{"formula": "Hf2FeCu3Al2", "sg": "P3m1", "xc": "r2SCAN", "largest on-site spin moment (sphere-integrated) [μB]": 1.66}
{"formula": "Li₃Pb₂USe₆", "sg": "C2/m", "xc": "r2SCAN+rVV10", "largest on-site spin moment (sphere-integrated) [μB]": 1.36}
{"formula": "Rb₅YbO₄", "sg": "Pmmn", "xc": "r2SCAN", "largest on-site spin moment (sphere-integrated) [μB]": 0.94}
{"formula": "KFe3(CO3)4", "sg": "C2", "xc": "r2SCAN+U", "largest on-site spin moment (sphere-integrated) [μB]": 4.00}
{"formula": "La₃FeAl₃Si₂", "sg": "P-62m", "xc": "r2SCAN", "largest on-site spin moment (sphere-integrated) [μB]": 2.50}
{"formula": "Tl5CeSe4", "sg": "C2/m", "xc": "r2SCAN+rVV10", "largest on-site spin moment (sphere-integrated) [μB]": 0.97}
{"formula": "La₂Fe₂B₂C", "sg": "C2/m", "xc": "r2SCAN", "largest on-site spin moment (sphere-integrated) [μB]": 1.06}
{"formula": "GdCr₄Al₈", "sg": "I4/mmm", "xc": "r2SCAN", "largest on-site spin moment (sphere-integrated) [μB]": 7.13}
{"formula": "V₃NiIr₂Ga₂Al", "sg": "Amm2", "xc": "r2SCAN", "largest on-site spin moment (sphere-integrated) [μB]": 0.87}
{"formula": "Ru₂FeGa", "sg": "Fm-3m", "xc": "r2SCAN", "largest on-site spin moment (sphere-integrated) [μB]": 3.10}
{"formula": "YVPd₆", "sg": "P4/mmm", "xc": "r2SCAN", "largest on-site spin moment (sphere-integrated) [μB]": 1.69}
{"formula": "RbCuMoCl6", "sg": "C2", "xc": "r2SCAN+U+rVV10", "largest on-site spin moment (sphere-integrated) [μB]": 2.09}
{"formula": "MnAsSe", "sg": "Pmn21", "xc": "r2SCAN", "largest on-site spin moment (sphere-integrated) [μB]": 3.86, "energy of the lowest competing magnetic order relative to the lowest altermagnetic order [meV per magnetic atom]": -157}
{"formula": "Rb2LiRuCl6", "sg": "P-3m1", "xc": "r2SCAN+rVV10", "largest on-site spin moment (sphere-integrated) [μB]": 0.73}
{"formula": "Ag₄NiF₇", "sg": "P-1", "xc": "r2SCAN+U", "largest on-site spin moment (sphere-integrated) [μB]": 1.73}
{"formula": "Ag2Cu2AsO6", "sg": "C2/m", "xc": "r2SCAN+U", "largest on-site spin moment (sphere-integrated) [μB]": 0.70}
{"formula": "RbGdMnTe3", "sg": "Cmcm", "xc": "r2SCAN+rVV10", "largest on-site spin moment (sphere-integrated) [μB]": 7.03, "energy of the lowest competing magnetic order relative to the lowest altermagnetic order [meV per magnetic atom]": -10}
{"formula": "FrCoCl₃", "sg": "P6₃/mmc", "xc": "r2SCAN+U+rVV10", "largest on-site spin moment (sphere-integrated) [μB]": 2.67, "average spin splitting in the highest 1 eV of occupied states [eV]": 0.007, "average spin splitting within 1 eV above the conduction band minimum [eV]": 0.003, "energy of the lowest competing magnetic order relative to the lowest altermagnetic order [meV per magnetic atom]": -0.1}
{"formula": "Rb2AcNpTe4", "sg": "P2/m", "xc": "r2SCAN+rVV10", "largest on-site spin moment (sphere-integrated) [μB]": 3.87}
{"formula": "NaAgPuI₆", "sg": "P312", "xc": "r2SCAN+U", "largest on-site spin moment (sphere-integrated) [μB]": 4.41}
{"formula": "Tl₂TcBr₆", "sg": "Fm-3m", "xc": "r2SCAN+rVV10", "largest on-site spin moment (sphere-integrated) [μB]": 2.16}
{"formula": "FeCu2Zn8", "sg": "C2/m", "xc": "r2SCAN", "largest on-site spin moment (sphere-integrated) [μB]": 2.50}
{"formula": "CoPt₆Cu", "sg": "P4/mmm", "xc": "r2SCAN", "largest on-site spin moment (sphere-integrated) [μB]": 2.33}
{"formula": "Cr3Pd13", "sg": "Amm2", "xc": "r2SCAN", "largest on-site spin moment (sphere-integrated) [μB]": 3.26}
{"formula": "La4CuO7", "sg": "C2/m", "xc": "r2SCAN", "largest on-site spin moment (sphere-integrated) [μB]": 0.45}
{"formula": "Mn₃Sb(PO₄)₄", "sg": "Pm", "xc": "r2SCAN+U", "largest on-site spin moment (sphere-integrated) [μB]": 4.20}
{"formula": "CaMnSn", "sg": "P4/nmm", "xc": "r2SCAN", "largest on-site spin moment (sphere-integrated) [μB]": 4.13}
{"formula": "BeNiPdO4", "sg": "Imma", "xc": "r2SCAN+U", "largest on-site spin moment (sphere-integrated) [μB]": 1.68, "energy of the lowest competing magnetic order relative to the lowest altermagnetic order [meV per magnetic atom]": -12}
{"formula": "Cr2MnZnN", "sg": "Amm2", "xc": "r2SCAN", "largest on-site spin moment (sphere-integrated) [μB]": 3.19}
{"formula": "TiHg", "sg": "P4/mmm", "xc": "r2SCAN", "largest on-site spin moment (sphere-integrated) [μB]": 1.00}
{"formula": "Ti₆PtZn", "sg": "Pm-3", "xc": "r2SCAN", "largest on-site spin moment (sphere-integrated) [μB]": 0.36}
{"formula": "BaPaO3", "sg": "Pm-3m", "xc": "r2SCAN", "largest on-site spin moment (sphere-integrated) [μB]": 0.73}